Simulation summary

Within rev-vdW-DF2, the reaction PF* → F* + P* on Al-terminated NiAl(100) (remark: this method missed its lab check; no saddle, as the path falls straight to the products) is found to have an energy of the highest point on the proposed path relative to the adsorbed reactant of 0.15 eV.
Within r2SCAN+rVV10//rev-vdW-DF2, the decomposition SiH3OCH(CH3)2* → CH3CH(CH3)O* + SiH3* on Si/Ti-terminated C54-structured TiSi2(131) (axes a < b < c) (remark: the same calculation in rev-vdW-DF2 missed its lab check; no saddle, as the path falls straight to the products) is found to have an energy of the highest point on the proposed path relative to the adsorbed reactant of 0.01 eV and an apparent barrier along the proposed path, referenced to the gas-phase reactant of -2.01 eV.
Within rev-vdW-DF2, the reaction Ru(C6H6)(chd)* → Ru(C6H6)* + chd* on Al-terminated RuAl(100) precovered with 14.9 Al per nm² (1.61 nm² cell, chd: 1,3-cyclohexadiene) (remark: this method missed its lab check on clean surfaces' barriers; the barrier may be too high, as the path starts above the reactants' lowest state; the layer is metastable; no saddle, and the path may rise further) is found to have an energy of the highest point on the proposed path relative to the adsorbed reactant of 3.21 eV and an apparent barrier along the proposed path, referenced to the gas-phase reactant of 2.39 eV.
Zn(C2H5)2Cl* → Zn(C2H5)2* + Cl* on W(110) was studied in rev-vdW-DF2 (remark: this method missed its lab check; a bond is so stretched that an adsorbate may be little more than its pieces; no saddle, as the path falls straight to the products; the top lies below the separated reactants or products), where its energy of the highest point on the proposed path relative to the adsorbed reactant equals -0.04 eV.